Calculations on K₄Ta₂Sb₂O₁₁N in P4mm (dopant pair: middle) with r2SCAN (remark: doubtful: it includes the strain energy of another functional's geometry) yield an interaction energy of the pair (negative for attraction) of -0.679 eV.

Calculations on In₃Al₅GaN₉ in Cm (two dopants in close proximity) with PBE yield an interaction energy of the pair (negative for attraction) of 0.011 eV.

With MACE-MPA-0 (machine-learned potential), we obtain for Cd₃Ag₂Hg₁₀Te₁₅ in C2 (dopant pair: middle) (remark: doubtful) an interaction energy of the pair (negative for attraction) of 0.198 eV.

Calculations on Ga₇Al₇Sb₂As₁₂ in P1 (two dopants in close proximity) with PBEsol yield an interaction energy of the pair (negative for attraction) of 0.106 eV.

With PET-OMat-S (machine-learned potential), we obtain for Si₆CN₇ in P1 (two dopants in close proximity) an interaction energy of the pair (negative for attraction) of -0.227 eV.

Calculations on AlGe₁₀Si in P1 (two dopants in close proximity) with r2SCAN+rVV10 (remark: doubtful: it includes the strain energy of another functional's geometry) yield an interaction energy of the pair (negative for attraction) of 0.580 eV.

With MACE-MPA-0 (machine-learned potential), we obtain for Ca₆Cu₃Al₁₉Sn₂ in P1 (two dopants in close proximity) an interaction energy of the pair (negative for attraction) of 0.383 eV.

With PBEsol, we obtain for GeSn₃PO₇ in Pmm2 (dopant pair: middle) (remark: doubtful: it includes the strain energy of another functional's geometry) an interaction energy of the pair (negative for attraction) of -1.473 eV.

With PW91, we obtain for Y₂Sc₂Si₂O₉F in P1 (dopant pair: middle) (remark: doubtful: it includes the strain energy of another functional's geometry) an interaction energy of the pair (negative for attraction) of 0.469 eV.

With r2SCAN, we obtain for Mg₃Ni₁₈Pt₂B₆ in Cm (two solute atoms far from each other) an interaction energy of the pair (negative for attraction) of 0.070 eV.

With MACE-MPA-0 (machine-learned potential), we obtain for Ge₃Si₃SeN₇ in P1 (dopant pair: middle) an interaction energy of the pair (negative for attraction) of -1.561 eV.

Calculations on Nb₂Sn₂S₅ClSe₂ in Cm (two dopants in close proximity) with PET-MAD-S 1.6 (machine-learned potential) (remark: doubtful: it includes the strain energy of another functional's geometry) yield an interaction energy of the pair (negative for attraction) of 0.404 eV.